First-principles data

| formula | system | theory | remark | overall energy change of reaction from isolated reactants to isolated products [eV] |
|---|---|---|---|---|
| amorphous HfO2 with no terminating surface groups | reaction Mo(PhEt)2 → Mo(PhEt)* + PhEt (Mo(PhEt)2 = bis(ethylbenzene)molybdenum), supercell area of 1.19 nm² | r2SCAN+rVV10 | not checked against measurements; one patch of a glass that a learned potential made | -0.82 |